DFT results

[DFT (LDA)] Ba2InPO6 (Fm-3m): average volume per atom = 11.9 Å³ per atom
[r2SCAN+rVV10] MgSiP₂O₈ (C2/m): average volume per atom = 9.8 Å³ per atom
[DFT-PBEsol] CaAu2Sn2 (I4/mmm): average volume per atom = 24.1 Å³ per atom
[PBEsol+D3(BJ)] Ca₂MgO₃ (P3̄m1): ΔEf = -3.16 eV per atom
[SCAN+rVV10] chalcopyrite CdGeP2 (I-42d), -1% biaxial strain in the (001) plane: strain energy Es = 1.623 meV atom⁻¹, half-trace of the in-plane stress tensor (compression negative) = -1.147 GPa
[DFT-HSE06] InGaAl₆N₈ (P3m1): calculated band gap Eg = 2.32 eV
[WC+SOC] MgLu3C (Pm-3m): DOS within ~0.2 eV of EF = 1.208 states/eV per atom
[DFT-PBEsol] K2NaIrH6 (Fm-3m), +1.6% biaxial strain in the (110) plane: average volume per atom = 13.1 Å³ per atom
[DFT-PBEsol] Fe₂Pd₃Ag (P4/mmm): calculated band gap Eg = 0.00 eV
[PET-MAD-S 1.6 (machine-learned potential)] La₆Te₄SO (C2/m), 4 GPa (remark: without LO-TO splitting): maximum zone-center phonon frequency (no LO-TO splitting) = 273 cm^-1
[DFT-r2SCAN] CoNi₃Cu₂Sn₂ (Fmmm), 3 GPa: largest Ni–ligand distance in the first coordination shell = 2.681 Å, ΔV/V = -1.654 %
[PET-OMat-S (machine-learned potential)] Li₂SrSe₂ (P3̄m1): average volume per atom = 23.4 Å³ per atom
[vdW-DF-cx] Au2Sn (P4/nmm) (remark: doubtful: it includes the strain energy of another functional's geometry): ΔEf = -0.06 eV per atom
[PET-OMat-S (machine-learned potential)] ZrNb2Mo (P4/mmm) (remark: without LO-TO splitting): maximum zone-center phonon frequency (no LO-TO splitting) = 224 cm^-1
[DFT (LDA)] BiSeI (C2/m): average electron effective mass = 0.18 m0
[DFT-r2SCAN] V₆CO₂ (P3̄1m): phonon-limited basal-plane resistivity at 300 K = 81.39 μΩ·cm, 300 K lattice-scattering resistivity along c = 58.01 μΩ·cm, total EPC strength λ = 0.872, conduction-electron mean free path at 300 K = 1.533 nm
[HSE06+BSE] BaPb3F8 (Pm-3m): refractive index at λ = 589 nm from the Bethe–Salpeter equation = 1.942
[r2SCAN+SOC] Zr₄AgGa (I422): average volume per atom = 20.8 Å³ per atom
[DFT-r2SCAN] L12 Ni3Co (Pm-3m): magnetic moment per atom = 1.03 μB per atom; vs experiment: Co0.25Ni0.75 (alloy, fcc, Fm-3m): saturation moment per atom = 0.876 μB (298 K)
[Stillinger-Weber (force field)] CdHg₃ZnS₅ (R3m), 2 GPa: average volume per atom = 23.3 Å³ per atom
[M08-SO] Al2BP2As (I-4m2), +2% uniaxial strain along [100], other dimensions held: calculated Eg (direct) = 3.748 eV
[DFT-HSE06] TlCdRhI₆ (P312): calculated Eg (direct) = 2.145 eV
[OFR2] BaAuGe (P-6m2): ΔEf = -0.69 eV per atom
[optB88-vdW] In₂Ga₃AlP₆ (Pmm2), at the lattice parameters of In₂Ga₃AlAs₆: calculated Eg (direct) = 0.484 eV